Simulation summary

formula; space group; case; functional; result
chromium osmium carbide Cr2OsC; #166; non-spin-polarized; r2SCAN; "density 11.90 g/cm³; cohesive energy 5.59 eV/atom; states at Fermi level 0.574 per eV per atom"
cesium strontium telluride Cs2SrTe2; #72; -; r2SCAN; "density 3.71 g/cm³; energy above competing phases 75 meV/atom; cohesive energy 3.03 eV/atom"
zinc platinum chromium oxide ZnPtCrO3; #156; -; r²SCAN+U; "density 8.74 g/cm³; energy above competing phases 79 meV/atom; states at Fermi level 0.08 per eV per atom"
cobalt manganese tungsten oxide CoMn2WO6; #146; -; r²SCAN+U; "density 6.61 g/cm³; energy above competing phases 26 meV/atom"
Ti2VN4; Fd-3m; -; r2SCAN; "density 4.61 g/cm³; energy above competing phases 175 meV/atom; cohesive energy 6.09 eV/atom; states at Fermi level 0.43 per eV per atom"
Be2P; Fm-3m; -; r2SCAN; "density 2.35 g/cm³; energy above competing phases 484 meV/atom; cohesive energy 3.45 eV/atom; states at Fermi level 0.42 per eV per atom"
ordered Hf0.5Zr0.5O2; #65; -; r²SCAN+rVV10; "density 7.31 g/cm³; cohesive energy 7.78 eV/atom"
cadmium beryllium oxide Cd2BeO3; #186; -; r2SCAN; "density 6.51 g/cm³; energy above competing phases 140 meV/atom; cohesive energy 4.10 eV/atom"
Li2CrNbV2O8; C2/c; -; r²SCAN+U; "density 4.33 g/cm³; energy above competing phases 26 meV/atom"
Ca10(PO4)6S; P-3; -; r2SCAN; "density 3.15 g/cm³; energy above competing phases -19 meV/atom; cohesive energy 5.86 eV/atom"
Au2RuSe3; P-1; -; r²SCAN+rVV10; "density 10.35 g/cm³; energy above competing phases 82 meV/atom; cohesive energy 3.96 eV/atom; states at Fermi level 0.18 per eV per atom"
Nb2FeCo intermetallic; #225; -; r2SCAN; "density 8.56 g/cm³; energy above competing phases 90 meV/atom; cohesive energy 5.58 eV/atom; states at Fermi level 0.77 per eV per atom"
vanadium chromium gallium nitride V7CrGa4N4; #12; -; r2SCAN; "density 6.59 g/cm³; energy above competing phases 29 meV/atom; cohesive energy 4.98 eV/atom; states at Fermi level 0.59 per eV per atom"
Mo3As5; C2/m; -; r²SCAN+rVV10; "density 8.15 g/cm³; energy above competing phases 50 meV/atom; cohesive energy 4.42 eV/atom; states at Fermi level 0.24 per eV per atom"
hafnium titanium oxide Hf2TiO5; #62; -; r²SCAN+U; "density 7.77 g/cm³; energy above competing phases 108 meV/atom"
HfZn intermetallic; #221; -; r2SCAN; "density 11.48 g/cm³; energy above competing phases 11 meV/atom; cohesive energy 4.15 eV/atom; states at Fermi level 0.23 per eV per atom"
BeSeO4; #82; -; r2SCAN; "density 3.27 g/cm³; energy above competing phases -63 meV/atom; cohesive energy 4.38 eV/atom"
BaSrYTaO6; P42/n; -; r2SCAN; "density 6.71 g/cm³; energy above competing phases 12 meV/atom; cohesive energy 6.76 eV/atom"
palladium arsenide Pd5As3; #59; -; r²SCAN+rVV10; "density 9.69 g/cm³; energy above competing phases 57 meV/atom; cohesive energy 4.25 eV/atom; states at Fermi level 0.53 per eV per atom"
MgCo; P4/nmm; -; r2SCAN; "density 4.47 g/cm³; energy above competing phases 76 meV/atom; cohesive energy 3.14 eV/atom; states at Fermi level 0.59 per eV per atom"
barium gadolinium telluride BaGdTe2; #194; -; r2SCAN; "density 6.32 g/cm³; energy above competing phases 107 meV/atom; cohesive energy 4.40 eV/atom; states at Fermi level 0.26 per eV per atom"
niobium chromium phosphide NbCrP3; #11; -; r²SCAN+rVV10; "density 5.21 g/cm³; energy above competing phases 65 meV/atom; cohesive energy 4.88 eV/atom; states at Fermi level 0.13 per eV per atom"
NiPdF4; Pmn21; -; r²SCAN+U; "density 5.36 g/cm³; energy above competing phases 13 meV/atom"
CaZrSe3; C2/m; -; r2SCAN; "density 4.27 g/cm³; energy above competing phases 29 meV/atom; cohesive energy 4.92 eV/atom"